First-principles data

crystal	symmetry	system	functional	remark	surface energy σ [J m⁻²]
cubic BAs	F-43m	(110) surface, 5.1 Å film	DFT-LDA	doubtful: it includes the strain energy of another functional's geometry	1.9
Y2Mn2AlSb	Amm2	(010) surface, 5.9 Å film	MACE-MPA-0 (machine-learned potential)	-	1.1
Ir(001) surface	-	5.8 Å slab	PET-MAD-S 1.6 (machine-learned potential)	-	3.0
As$_2$BaCoCu(100) surface	I-4m2	4.1 Å slab	PET-OMat-S (machine-learned potential)	-	0.6
LaPd$_2$Sb$_2$(100) surface	P4/nmm	7.0 Å slab	PET-OMat-S (machine-learned potential)	-	0.7
ordered Cd$_{0.5}$Zn$_{0.5}$Se(010) surface	Cm	6.2 Å slab	DFT (PBEsol)	-	0.3
FePd(11-20) surface	R-3m	5.4 Å slab	DFT-LDA	doubtful: it includes the strain energy of another functional's geometry	2.3
CoCuAl2	P4/mmm	(110) surface, 4.0 Å film	DFT-LDA	doubtful: it includes the strain energy of another functional's geometry	2.2
CoFe(11-20) surface	R-3m	8.9 Å slab	DFT (PBE)	-	2.4
AsIn$_5$P$_2$Sb$_2$(11-20) surface	R3m	6.5 Å slab	r²SCAN+rVV10	doubtful: it includes the strain energy of another functional's geometry	0.6
MgSe$_3$Zn$_2$(010) surface	Imm2	12.2 Å slab	DFT (r2SCAN)	-	0.4
ThCr2Si2-type Ir$_2$Si$_2$Y(100) surface	-	6.0 Å slab	DFT-LDA	-	2.4